{"compound": "zinc blende SiGe", "space_group": "F-43m, no. 216", "system": "interstitial F, alloy with ordered site occupancy, spin-only moment 0 μ_B at charge state +1, 1 μ_B at charge state 0", "method": "DFT-HSE06", "remark": "the same atoms are lower as another defect; one charge is never the lowest (negative U); such energies were too low in their lab check", "vertical electron photoionization energy of the defect in charge state 0 [eV]": 0.57, "vertical emission energy for radiative capture of a hole by the defect in charge state 0 [eV]": 0.52}
{"compound": "α-quartz SiO2", "space_group": "P3_221, no. 154", "system": "interstitial Fe, net magnetization 3 μB (q = -1), 2 μB (q = -2), metastable geometry for q = -1", "method": "DFT-r2SCAN", "remark": "such energies were too low in their lab check", "vertical electron photoionization energy of the defect in charge state -2 [eV]": 2.41, "vertical emission energy for radiative capture of a hole by the defect in charge state -2 [eV]": 4.20}